crystal & space group & system & functional & remark & result \\
\hline
CdZnSi2P4 & I-4 & C on P's site & r²SCAN with HSE06 band edges & further charges may be stable & charge-state transition level (−/+) referenced to the VBM 0.08 eV; charge-state transition level (−/+) under the CBM 2.05 eV \\
O$_4$SeV & P2$_1$/c, monoclinic & point defect Va$_{Se}^{0}$, Se-rich regime & r²SCAN+U & - & formation energy before geometry optimization 6.63 eV; change in total magnetization -4 μ_B \\
silver zinc fluoride (Ag$_2$Zn$_3$F$_8$) & C2/m, monoclinic & point defect Zn$_{i}$, growth conditions giving the lowest defect formation energy & r²SCAN with HSE06 band edges & further charges may be stable & E$_{form}$ (E$_F$ at midgap) 2.01 eV \\
ordered Sr$_{0.25}$Ca$_{0.75}$F$_2$ & Pm$\bar{3}$m, cubic & (111) slab, 4 F termination above SrCa$_3$, from the bulk band edges & HSE06 & - & IP 9.53 eV \\